Computed values

Formula, Symmetry, Case, Functional, Remark, Result
MgScNi, P-62m, -, DFT (LDA), -, "near-Fermi-level density of states (DOS, window half-width ≈ 0.2 eV) 0.936 states/eV per atom"
tetragonal magnesium boron nitride (Mg3BN3), "P4/mmm, tetragonal", "Ga substitutional on B, 1 in every 8 substituted", DFT (LDA), doubtful: it includes the strain energy of another functional's geometry, substitutional energy 3.02 eV